- Al1 As8 Ga6 In1 (space group Pm, No. 6): DFT (PBE) formation energy referenced to the R3m phases of InGa<sub>3</sub>As<sub>4</sub> and AlGa<sub>3</sub>As<sub>4</sub> -0.500 meV atom⁻¹